Computed values

compound & symmetry & method & result \\
\hline
orthorhombic Sr₃As₂O & Pbam & r2SCAN+rVV10 & Bader volume averaged over Sr sites 19.1 Å³; Bader volume averaged over As sites 35.5 Å³; Bader volume averaged over O sites 17.9 Å³ \\
Sr16V12O39 & P1 & r2SCAN+U & magnetization M 0.03 μB per atom \\
Ag2Ga2TeSe3 & C2 & r2SCAN+rVV10 & principal component of the electric field gradient at the silver site 4.25 ×10²¹ V/m²; ηQ(Ag) 0.26; principal component of the electric field gradient at the gallium site -0.21 ×10²¹ V/m²; ηQ(Ga) 0.71; Ga quadrupolar coupling constant CQ (absolute value) 0.870 MHz; highest zero-field quadrupole resonance frequency of the Ga nuclei 0.470 MHz \\
tetragonal SrRuZnP & P4/nmm & r2SCAN & shortest Ru–P bond length 2.32 angstrom; closest Zn–Zn contact distance 2.81 angstrom; shortest Sr–P bond length 3.21 angstrom \\
orthorhombic Ti₃VZn₂ & Cmmm & r2SCAN & Bader volume averaged over Ti sites 12.5 Å³; Bader volume averaged over V sites 17.5 Å³; Bader volume averaged over Zn sites 19.2 Å³ \\
tetragonal Nb₂RhPd & P4/mmm & r2SCAN & imaginary part of the interband dielectric function at 3 eV 19; imaginary part of the interband dielectric function at 5 eV 13 \\
trigonal KPuVBr₆ & P3̄1c & r2SCAN+U & principal component of the electric field gradient at the potassium site -0.52 ×10²¹ V/m²; ηQ(K) 0.21; K quadrupolar coupling constant CQ (absolute value) 0.751 MHz; highest zero-field quadrupole resonance frequency of the K nuclei 0.378 MHz; principal component of the electric field gradient at the vanadium site -0.189 ×10²¹ V/m²; ηQ(V) 0.82 \\
KZnBP2O8 & C2/c & r2SCAN & electron effective mass m* 0.61 m₀ \\